Calculated properties

crystal & system & method & remark & result \\
\hline
fcc Ir(111) / 1 atomic plane of hcp Ti(0001) / fcc Ir(111) junction & bottom/middle/top, surface cell ratio 16:13:16, ε_max = 1.8%, in-plane rotation of close-packed rows between adjacent crystals 14° (lower interface), 14° (upper interface), twin-related leads & PBEsol & the same calculation in r2SCAN missed its lab check; an idealized interface; a layer is distorted or partly rebuilt & adhesion energy of the Ti/upper Ir interface 6.17 J m⁻² \\
interface between fcc Rh(111) and Os2Al3-type Ru2Al3(110) & stacking from bottom to top, 15:3 coincidence cell, strain ≤ 1.5%, close-packed rows rotated by 25° from one crystal to the next & RPBE & the same calculation in r2SCAN missed its lab check; an idealized interface & work of adhesion between lower rhodium and upper Ru2Al3 3.29 J m⁻² \\
bcc Mo(110) / L12 Al3Li(111) junction & lowest layer listed first, 12 and 3 surface cells matched, strain within 2.5%, close-packed rows parallel & RPBE & the same calculation in r2SCAN missed its lab check; an idealized interface & work of adhesion between lower molybdenum and upper Al3Li 3.10 J m⁻² \\
bcc Mo(110) / Zr-terminated P6/mmm Zr4Al3(10-10) junction & lowest layer listed first, 12 and 3 surface cells matched, strain within 2.9%, close-packed rows parallel & r2SCAN & this method missed its lab check; an idealized interface & work of adhesion between lower molybdenum and upper Zr4Al3 3.81 J m⁻² \\
coincidence interface of Rh(111) with O-terminated α-quartz SiO2(0001) & periodic interface cell with 13:4 surface cells, 13.9° between the lattices, SiO2 strain -1.5% × -1.5% & RPBE & the same calculation in r2SCAN missed its lab check; an idealized interface; the bare oxygen-rich face may have a lower form; the clean interface may be only metastable & Wad 2.58 J m⁻² \\
C54 TiSi2(001) / 4 atomic planes of bcc W(110) / C54 TiSi2(001) junction & bottom → top, 4:11:4 in-plane cells, strain ε_max = 2.2%, twist between close-packed rows θ12 = 13° and θ23 = 13°, a < b < c & PBEsol & the same calculation in r2SCAN missed its lab check; an idealized interface & Dupré work of adhesion WA between W and the TiSi2 on top of it 4.46 J m⁻² \\
bcc Mo(110)/CsCl-type RuSi(110) interface & stacking from bottom to top, 11:6 coincidence cell, strain ≤ 1.8%, close-packed rows rotated by 9° from one crystal to the next & PBEsol & the same calculation in r2SCAN missed its lab check; an idealized interface & work of adhesion between lower molybdenum and upper RuSi 4.17 J m⁻² \\
Ta-terminated rock-salt TaN(111) / bcc W(110) junction & stacking from bottom to top, 5:6 coincidence cell, strain ≤ 1%, close-packed rows rotated by 19° from one crystal to the next & PBEsol & the same calculation in r2SCAN missed its lab check; an idealized interface & work of adhesion (W_adh) between the lower TaN slab and the upper tungsten slab 5.65 J m⁻² \\
fcc Cu(001) / Si-terminated C11b MoSi2(001) junction & stacking from bottom to top, 8:5 coincidence cell, strain ≤ 0.1%, close-packed rows rotated by 18° from one crystal to the next & PBEsol & the same calculation in r2SCAN missed its lab check; an idealized interface & work of adhesion between lower copper and upper MoSi2 3.17 J m⁻² \\
B1 TaC (001)–FCC Ir (111) contact & stacking from bottom to top, 10:15 coincidence cell, strain ≤ 1.9%, close-packed rows rotated by 4° from one crystal to the next & PBEsol & the same calculation in r2SCAN missed its lab check; an idealized interface & work of adhesion (W_adh) between the lower TaC slab and the upper iridium slab 3.07 J m⁻² \\
Ta-terminated rock-salt TaN(111) / MnP-type NiSi(010) junction & stacking from bottom to top, 10:3 coincidence cell, strain ≤ 1.7%, close-packed rows rotated by 7° from one crystal to the next & PBEsol & the same calculation in r2SCAN missed its lab check; an idealized interface; a lower structure may exist & adhesion work Wa of NiSi on underlying TaN 4.48 J m⁻² \\
C11b MoSi2(110) / 4 atomic planes of bcc Ta(110) / C11b MoSi2(110) junction & bottom layer first, near-coincidence cell with 3, 7 and 3 surface unit cells, strain no more than 2.1%, twist angles between neighbouring crystals' close-packed directions θ1 = 6°, θ2 = 6° & PBEsol & the same calculation in r2SCAN missed its lab check; an idealized interface & Dupré work of adhesion WA between Ta and the MoSi2 on top of it 4.57 J m⁻² \\
the hcp Ru(0001) / Os2Al3-type Ru2Al3(110) junction & listed from the bottom up, matched at 15:3 surface cells, strained by up to 1.8%, each crystal's close-packed rows turned from the last one's by 25° & RPBE & the same calculation in r2SCAN missed its lab check; an idealized interface & work of adhesion between lower ruthenium and upper Ru2Al3 3.40 J m⁻² \\
Si-terminated fluorite CoSi2(111) / B20 CoSi(001) junction & stacking from bottom to top, 5:3 coincidence cell, strain ≤ 2.5%, close-packed rows rotated by 7° from one crystal to the next & RPBE & the same calculation in r2SCAN missed its lab check; an idealized interface & adhesion work Wa of CoSi on underlying CoSi2 2.09 J m⁻² \\
Mo2N (fcc metal with ordered N in half of its octahedral holes)(001) / bcc Mo(110) junction & stacking from bottom to top, 3:8 coincidence cell, strain ≤ 2.4%, close-packed rows rotated by 8° from one crystal to the next & RPBE & the same calculation in r2SCAN missed its lab check; an idealized interface & work of adhesion (W_adh) between the lower Mo2N slab and the upper molybdenum slab 3.05 J m⁻² \\
hcp Ru(0001) / 7 atomic planes of N-terminated WC-type TaN(0001) / hcp Ru(0001) junction & bottom layer first, near-coincidence cell with 16, 13 and 16 surface unit cells, strain no more than 1.4%, twist angles between neighbouring crystals' close-packed directions θ1 = 14°, θ2 = 14° & PBEsol & the same calculation in r2SCAN missed its lab check; an idealized interface & work of adhesion per unit area of the upper Ru to the TaN 3.45 J m⁻² \\
fcc Ir(111) / 7 atomic planes of N-terminated WC-type TaN(0001) / fcc Ir(111) junction & bottom/middle/top, surface cell ratio 16:13:16, ε_max = 1.8%, in-plane rotation of close-packed rows between adjacent crystals 14° (lower interface), 14° (upper interface), twin-related leads & PBEsol & the same calculation in r2SCAN missed its lab check; an idealized interface & work of adhesion per unit area of the upper Ir to the TaN 2.42 J m⁻² \\
the hcp Re(0001) / bcc Mo(110) junction & listed from the bottom up, matched at 15:14 surface cells, strained by up to 0.7%, each crystal's close-packed rows turned from the last one's by 11° & RPBE & the same calculation in r2SCAN missed its lab check; an idealized interface & work of adhesion between lower rhenium and upper molybdenum 4.19 J m⁻² \\
coincidence interface of Mo(110) with Ti-terminated TiN(111) & periodic interface cell with 14:13 surface cells, 0.8° between the lattices, TiN strain 0.2% × -2.7% & r²SCAN+rVV10 & the same calculation in r2SCAN missed its lab check; an idealized interface & Wad 5.68 J m⁻² \\
HCP Re(0001)–FCC Cu(111) contact & stacking from bottom to top, 13:16 coincidence cell, strain ≤ 0.8%, close-packed rows rotated by 14° from one crystal to the next & RPBE & the same calculation in r2SCAN missed its lab check; an idealized interface & work of adhesion between lower rhenium and upper copper 2.57 J m⁻² \\
coincidence interface of Si-terminated NiSi2(111) with N-terminated TiN(111) & periodic interface cell with 7:12 surface cells, 10.9° between the lattices, TiN strain -2.8% × -2.8% & RPBE & the same calculation in r2SCAN missed its lab check; an idealized interface; a lower structure may exist; the parted face is only metastable & Wad 1.58 J m⁻²; W_sep, each face keeping its interfacial atoms 1.95 J m⁻² \\
Al-terminated θ-CuAl2(110) / one sheet of graphene / Al-terminated θ-CuAl2(110) junction & ordered from the bottom up, 1:4:1 surface-cell coincidence, maximum strain 1.3%, close-packed rows of each crystal rotated from the preceding one's by 28° then 28°, zigzag rows for the 2D layer & vdW-DF-cx & the same calculation in r2SCAN missed its lab check; an idealized interface & work of adhesion (between the graphene and the upper CuAl2) 0.42 J/m² \\
the hcp Ru(0001) / fcc Rh(111) junction & listed from the bottom up, strained by up to 0.3%, each crystal's close-packed rows turned from the last one's by 22° & RPBE & the same calculation in r2SCAN missed its lab check; an idealized interface & work of adhesion between lower ruthenium and upper rhodium 3.76 J m⁻² \\
coincidence interface of B20 CoSi(001) with two sheets of graphene & supercell with 4:15 surface unit cells, rotation angle 15°, in-plane strains in graphene of 0.8% and -3% & RPBE+D4 & the same calculation in r2SCAN missed its lab check; an idealized interface; the interface was relaxed in a higher electronic state; its electronic or magnetic state is unsure & Wad 0.57 J m⁻² \\